{"formula": "SiSn", "sg": "P63/mmc", "xc": "PET-OMat-S (machine-learned potential)", "energy relative to the I-4m2 structure [meV/atom]": 7.57}
{"formula": "HgBiO2", "sg": "P4mm", "case": "at 4 GPa", "xc": "DFT (PBE)", "density of states within about 0.2 eV of the Fermi level [states/eV per atom]": 0.982, "mean Fermi velocity [10⁵ m/s]": 1.658}
{"formula": "Sn3As2", "sg": "Pn-3m", "xc": "DFT (PBEsol)", "volume [Å³ per atom]": 29.8}
{"formula": "MoReS3Se", "case": "sheet", "xc": "DFT-LDA", "remark": "doubtful", "work function [eV]": 4.57}
{"formula": "W", "sg": "Im-3m", "experimental value": "shear modulus 150 GPa, Young's modulus 407 GPa (bcc, 293 K), C11 501 GPa (bcc), C12 198 GPa (bcc, single crystal, 298 K), C44 161 GPa (cubic, single crystal, 298 K, adiabatic)", "xc": "SevenNet-0 (machine-learned potential)", "shear modulus (Hill average) [GPa]": 31.35, "Young's modulus (Hill average) [GPa]": 90.88, "elastic constant C11 [GPa]": 366.9, "elastic constant C12 [GPa]": 267.1, "elastic constant C44 [GPa]": 22.75}
{"formula": "NbTi3O8", "sg": "C2/m, no. 12", "case": "ε_biax = +0.75% in the (001) plane", "xc": "DFT (PBE)", "calculated band gap [eV]": 0.00}
{"formula": "KBiO2", "sg": "R-3m, no. 166", "xc": "DFT (PBEsol)", "mean electron mass [electron masses]": 0.34}
{"formula": "In2AlAsSb2", "sg": "Imm2, no. 44", "case": "ε_biax = +2.4% in the (100) plane", "xc": "DFT-LDA", "volume [Å³ per atom]": 30.3}
{"formula": "Ca2Ir2O5", "sg": "P4/mmm, no. 123", "xc": "DFT (PBEsol)", "volume [Å³ per atom]": 12.9}
{"formula": "TiSn", "sg": "P-3m1, no. 164", "xc": "PET-OMat-S (machine-learned potential)", "volume [Å³ per atom]": 24.5}
{"formula": "SnGeSi2O8", "sg": "P1, no. 1", "xc": "DFT (PBE)", "longest distance from Sn to its first shell of neighbours [Å]": 1.963}
{"formula": "CoPtPdRu", "sg": "Pmmm, no. 47", "xc": "LDA (VWN)", "calculated band gap [eV]": 0.00}
{"formula": "CrNbN2", "sg": "P4/mmm", "xc": "DFT (PBEsol)", "lattice constant a [Å]": 3.026, "lattice constant c [Å]": 4.219, "density [g/cm³]": 7.432, "mean distance to the nearest neighbour [Å]": 2.109}
{"formula": "Ti3NbSi2Ge2", "sg": "Pmmm, no. 47", "xc": "PET-OMAD-S (machine-learned potential)", "bulk modulus [GPa]": 134}
{"formula": "Co2PCl", "sg": "P-4m2", "xc": "PET-OMat-S (machine-learned potential)", "lowest optical phonon at the zone centre (negative if imaginary) [cm⁻¹]": 111.7}
{"formula": "In3TeSeS", "sg": "Cm, no. 8", "case": "under an applied pressure of 4.5 GPa", "xc": "r2SCAN+D3(BJ)", "lattice constant a [Å]": 19.66, "lattice constant b [Å]": 3.954, "lattice constant c [Å]": 9.340, "density [g/cm³]": 5.909, "mean distance to the nearest neighbour [Å]": 2.588, "shortest distance from In to its first shell of neighbours [Å]": 2.487}